According to PBEsol+D3(BJ), neutral hydrogen at an interstitial site in Mg3Ga (space group P-6m2) (48-atom simulation cell) (remark: doubtful) has a DOS near EF (about ±0.4 eV) of 0.414 states/eV per atom. At the PBE0@PBE level, a two-dimensional (2D) nanosheet of Ga2SeS (space group R3m) (1L) shows a calculated band gap Eg of 3.81 eV. According to rVV10, a sulfur-on-selenium substitution (site 6 of 7) in Hf3Zr2Se7Te3 (space group P3m1) (site fraction 1/21) has a DOS near EF (about ±0.4 eV) of 0.252 states/eV per atom. At the MS-PBEl level, neutral neon at an interstitial site in Hf3Ti2In3 (space group P6_3/mcm) (32-atom simulation cell) shows a DOS near EF (about ±0.4 eV) of 1.015 states/eV per atom. At the rMS-RPBEl level, a nitrogen-on-oxygen substitution (next to 2 In and 1 Sc) in K2ScInO4 (space group P2/m) (site fraction 1/16) shows a calculated highest occupied to lowest unoccupied eigenvalue gap of 1.020 eV. At the r2SCAN level, the (100) surface of GaAlAs2 (space group Imm2) (3.7 Å film) shows a vacuum work function of 5.67 eV. According to HISS, a (110)-oriented HfTiSe4 surface (space group Imma) (slab thickness = 10.3 Å) has an electron affinity χ of 5.05 eV. According to mBEEF, a (0001)-oriented Y2Pd6B surface (space group R-3m) (slab thickness = 9.3 Å) (remark: doubtful: it includes the strain energy of another functional's geometry) has a surface energy of 1.22 J m⁻². According to optB88-vdW, SnPtS2Se2 (space group C2) has a calculated highest occupied to lowest unoccupied eigenvalue gap of 0.000 eV. At the PBEsol level, HfZrTiNi4P4 (space group Pm) shows a V/N of 13.8 Å³/atom. At the r2SCAN level, a nitrogen-on-phosphorus substitution (site 3 of 3) in Ga2Al4P3As3 (space group Cm) (site fraction 1/6) shows a unit-cell parameter a of 20.09 angstrom, a lattice parameter b of 3.876 angstrom, a lattice parameter c of 6.706 angstrom, an avg. dopant–NN distance (4 neighbors) of 2.040 angstrom and a ΔV/V (per-atom volumes) of -5.140 %. At the r²SCAN+D3(BJ) level, BaO10 (space group P4/mmm) shows a DOS near EF (about ±0.4 eV) of 0.900 states/eV per atom. At the WC level, the (11-20) surface of HgInPSe (space group R3m) (12.6 Å film) shows a valence band maximum below the vacuum level of 5.19 eV. According to r2SCAN, NiRhAl4 (space group P4/mmm) has a DOS near EF (about ±0.4 eV) of 0.438 states/eV per atom, a GH of 47.53 GPa, a VRH Young's modulus of 126.9 GPa, a mixing enthalpy with respect to Fm-3m RhAl2 and Fm-3m NiAl2 of 6.505 meV per atom, a VRH Poisson's ratio of 0.335 and a polycrystalline longitudinal sound velocity of 6.348 km s⁻¹. According to PBEsol, a (11-20)-oriented Fe2Co2Ni surface (space group R3m) (slab thickness = 3.7 Å) has a DOS near EF (about ±0.2 eV) of 1.216 states/eV per atom, a DOS spin polarization near EF of -68.76 % and a maximum site-projected spin moment of 2.875 μB. At the HSE06 level, the (11-20) surface of Na4CdAs2 (space group R-3m) (12.8 Å film) shows an average nearest-neighbor distance ⟨dNN⟩ of 2.735 angstrom, a slab thickness between the outermost nuclei of 10.43 angstrom and a shortest interatomic distance of 2.487 angstrom.